First-principles data

PBE+U gives Fe6GdGe6 (Cmcm) a net moment of 0.34 μB per atom.
WC gives dimanganese nitride (Mn2N) (P-31m) (ferromagnetic alignment) a net moment of 1.32 μB per atom.
PBEsol gives gadolinium ditelluride (GdTe2) (P4/nmm) (uniaxial strain ε = +2% along [001]) a net moment of 2.30 μB per atom.
LDA predicts that MnPSiO (Pmc2_1) has a net moment of 0.90 μB per atom.
LDA gives D019 InNi3 (+4.5% biaxial strain parallel to (0001)) a net moment of 0.08 μB per atom.
OFR2 gives PdFeS2 (P-6m2) (at the lattice parameters of VPdS2) a net moment of 0.52 μB per atom.
PBEsol gives NiMn4C2As (P-6m2) a net moment of 1.03 μB per atom.
PBEsol predicts that Ni3Pt4Co3Mn2 (P2/m) (+1.5% biaxial strain parallel to (001)) has a net moment of 1.27 μB per atom.
GAM predicts that MnNaAs2 (I4/mmm) (P = 1.5 GPa) has a net moment of 0.00 μB per atom.
LDA gives Ni5Fe (Pmmm) (strained +1.12% in shear between [001] and [010]) a net moment of 0.94 μB per atom.
HSE06 gives GdSBr (P4/nmm) a net moment of 2.33 μB per atom.
HSEsol predicts that B2 plutonium telluride has a net moment of 3.00 μB per atom.